DFT results

Calculations on an SnS-type monolayer of SnSiSSe (Si and S above, Sn and Se below) (relaxed from a polar start) with DFT-LDA (remark: not checked against measurements; another form is lower than the polar one) yield a lattice constant along the armchair axis of 4.527 Å, a lattice constant along the zigzag axis of 3.673 Å, a thickness between its outer atomic planes of 2.74 Å, a polar displacement of the metals along the armchair axis of 0.536 Å and an electrostatic potential step (vacuum above minus below) of -0.929 V.